Al5N2As2Sb (R3m, no. 160); vdW-DF-cx; density of electronic states g(E) within roughly 0.2 eV on either side of the Fermi level 0.150 states/eV per atom
K4Cu2AsSb (Amm2, no. 38), uniaxial [100] strain of -2%; DFT (PBEsol); volume 29.1 A^3/atom
Mg2Ge3ZnS6 (P2/m, no. 10); r2SCAN+rVV10; density of electronic states g(E) within roughly 0.4 eV on either side of the Fermi level 0.039 states/eV per atom
As2SSe2 (C2/m, no. 12), at 1 GPa; rMS-RPBEl (remark: doubtful); strong-absorption onset (α = 10 μm⁻¹) 1.187 eV
LiNbRhIn (F-43m, no. 216); DFT (PBEsol); K0 153 GPa
PtAuO2 (P2/m, no. 10); r2SCAN meta-GGA; lattice parameter along the a axis 6.018 Å; lattice constant b 3.102 Å; c 6.232 Å; density ρ 12.43 g/cm3; average distance from each atom to its closest neighbor 2.086 Å; ∠(a, c) of the conventional cell 103.1 degrees
La4Ag2PbGa (R-3m, no. 166), uniaxially strained by +3.6% along [11-20], zero transverse strain; MACE-MPA-0 (machine-learned potential); elastic strain energy 7.962 meV per atom; uniaxial stress (tension positive) 2.377 GPa
Mg2ZrCu (I4/mmm, no. 139); r2SCAN meta-GGA; volume 19.1 A^3/atom
Cd3ZnS3Te (P3m1, no. 156); r2SCAN meta-GGA; volume 26.2 A^3/atom
Ca4CoNi3Ga8 (Cm, no. 8); DFT-LDA; density of electronic states g(E) within roughly 0.4 eV on either side of the Fermi level 0.531 states/eV per atom
Mo3Pd (Pm-3n, no. 223); SevenNet-0 (machine-learned potential); lowest optical-branch frequency at the BZ center (negative for an imaginary mode) 85.16 1/cm
GaAlN2 (Cm); LAK; electron band mass 0.27 mₑ
Ag3HgSe2 (R32, no. 155); DFT (PBEsol); formation enthalpy 0.02 eV per atom
Pd4Ni4Pt (I4/mmm, no. 139); SevenNet-0 (machine-learned potential); formation enthalpy 0.00 eV per atom
CdZr3O (Cmcm, no. 63); TM (remark: doubtful: it includes the strain energy of another functional's geometry); formation enthalpy -1.20 eV per atom
SrCuSF (P4/nmm, no. 129); BLYP+D3(BJ); electron band mass 0.33 mₑ
CeNiCd (P-62m); HSE06 hybrid DFT; computed bandgap 0.00 eV
CuBSSe (Cc), at 12 GPa; HSE06 hybrid DFT; computed direct band gap 2.095 eV; hole eff. mass (directional harmonic avg.) 0.352 mₑ
C4H10N4O2 (P-1), at 4 GPa; HSE06+D3; longest center-to-vertex distance in the N coordination polyhedron 1.021 Å; volumetric change -14.69 %
Ba2Au2HfS5 (C2/m, no. 12); HSE06 hybrid DFT; computed direct band gap 0.876 eV
MoSe2 (P-6m2, no. 187); DFT (PBEsol); hole eff. mass (directional harmonic avg.) 1.176 mₑ [measured: MoSe2 (phase not stated): hole mass 0.75 m_e (monolayer, spin-resolved, heavier of two spin-split valence bands)]
Pb4SSe2Te (Cmme); GFN1-xTB (tight binding); transverse wave speed cT in a polycrystalline solid 2.233 km s⁻¹; Debye temperature from elastic constants 249.4 K
ZnHfO3 (I4/mcm, no. 140); HSE06 hybrid DFT; volume 12.1 A^3/atom
Au2InSn2 (P6_3/mmc, no. 194); r2SCAN meta-GGA; density ρ 10.38 g/cm3; average distance from each atom to its closest neighbor 2.837 Å; lattice parameter along the a axis 4.576 Å; c 13.16 Å; average distance from the Sn site to its 4 nearest neighbors 2.809 Å